a-In-Ga-O (cation ratio In:Ga = 3:1), O atom (neighbours In at 2.13 Å (which has 6 O), In at 2.17 Å (5 O), In at 2.19 Å (5 O), In at 2.27 Å (6 O); 3.29 Å from the defect) at an O vacancy holding one H (charge 0; as H on metal; the missing O was bonded to 4 In; nearest metals In at 1.9 Å, In at 2.0 Å, In at 2.4 Å, In at 3.8 Å and In at 3.8 Å) / LAK on r2SCAN geometries (remark: a learned potential made the glass; it may ionize in a larger cell; this form is never the stable one in HSE06) / atomic s spin population ρs in the PAW sphere: 0.005 electrons / np↑ − np↓ within the atomic PAW sphere: 0.038 electrons
a-InGaZnO₄ at a low density of 4.75 g/cm³, In atom (neighbours O at 2.01, 2.02, 2.16 and 2.63 Å; nearest metal Ga at 2.81 Å; 2.08 Å from the defect) at an O vacancy (charge +1; the missing O was bonded to 2 In and 1 Ga; nearest metals Ga at 1.8 Å, In at 2.1 Å, Zn at 3.3 Å, In at 3.5 Å and In at 3.7 Å) / HSE06 on r2SCAN geometries (remark: a learned potential made the glass; this form is never the stable one in HSE06) / atomic s spin population ρs in the PAW sphere: 0.052 electrons / np↑ − np↓ within the atomic PAW sphere: 0.060 electrons / d spin density integrated over the atom's PAW sphere: 0.014 electrons
a-Ga-Zn-O (cation ratio Ga:Zn = 1:1), O atom (neighbours Ga at 1.90 Å (which has 3 O), Zn at 1.98 Å (4 O), Zn at 2.08 Å (4 O), Zn at 2.09 Å (4 O); 3.1 Å from the defect) at an O vacancy (charge +1; the missing O was bonded to 2 Ga and 2 Zn; nearest metals Ga at 1.8 Å, Ga at 1.8 Å, Zn at 2.3 Å, Zn at 2.4 Å and Zn at 3.5 Å) / LAK on r2SCAN geometries (remark: a learned potential made the glass; this form is never the stable one in HSE06) / atomic s spin population ρs in the PAW sphere: 0.006 electrons / np↑ − np↓ within the atomic PAW sphere: 0.053 electrons
In-Ga-Zn oxide (amorphous, 1:3:6 metal atomic ratio), Zn atom (neighbours O at 1.91, 1.93, 1.94 and 2.03 Å; H at 1.76 Å; nearest metal Zn at 2.98 Å; 1.76 Å from the defect) at interstitial H (charge 0; as H on metal; nearest metals Zn at 1.8 Å, Zn at 1.8 Å, Zn at 2.1 Å, Zn at 2.4 Å and Ga at 3.0 Å) / LAK on r2SCAN geometries (remark: a learned potential made the glass; the structure isn't a minimum in HSE06; this form is never the stable one in HSE06) / atomic s spin population ρs in the PAW sphere: -0.010 electrons / np↑ − np↓ within the atomic PAW sphere: -0.011 electrons / d spin density integrated over the atom's PAW sphere: 0.104 electrons